Calculated properties

At the r2SCAN meta-GGA level, Au3 Bi1 Sr2 (Fmmm) shows a bulk modulus of 51 GPa.
According to r2SCAN meta-GGA, FeCo2 (P4/mmm) has a width of the photon-energy range with indefinite permittivity of 0.00 eV, a C* of 3, a L* value of 76, a red–green coordinate a* of 3, a b* of -1 and a lowest plasma energy E$_p$ over electric-field directions of 6.99 eV.